Within r2SCAN, Os migration by the interstitial mechanism in NiSi2 (Fm-3m) is found to have a Bader charge on Os in the most stable configuration of -1.88 e, a local magnetic moment on Os in the most stable configuration of 0 μ_B, a ΔV_rel (ground state) of 11.0 Å^3, a shortest Os-Si distance in the lowest-energy state of 2.42 Å and a shortest Os-Ni distance in the lowest-energy state of 2.78 Å.

An osmium atom occupying a carbon lattice site in NbC (Fm-3m, No. 225) was studied in r2SCAN, where its Bader charge on Os equals -1.34 e, its Os magnetic moment equals 0 μ_B, its relaxation volume equals 14.3 Å^3 and its d_min(Os-Nb) equals 2.44 Å.

Within r2SCAN, vacancy-mediated migration of osmium in Nb (Im-3m, No. 229) (substitutional on the Nb site, paired with V_Nb) is found to have a Bader charge on Os in the most stable configuration of -1.94 e, a local magnetic moment on Os in the most stable configuration of 0 μ_B, a ΔV_rel (ground state) of -13.1 Å^3 and a shortest Os-Nb distance in the lowest-energy state of 2.77 Å.

An osmium atom occupying a scandium lattice site in Al₃Sc (Pm-3m, No. 221) was studied in r2SCAN, where its Bader charge on Os equals -3.95 e, its Os magnetic moment equals 0 μ_B, its relaxation volume equals -5.8 Å^3 and its d_min(Os-Al) equals 2.51 Å.